Calculated properties

Formula, Symmetry, Theory, Energy of formation [eV per atom], expt.
Hf₂Co₂Ga, "P4/mbm, #127", PBE, -0.43, -
WS₂, "P2₁/c, #14", PBEsol, -0.61, WS2 (P63/mmc): formation enthalpy -62 kcal/mol (298 K)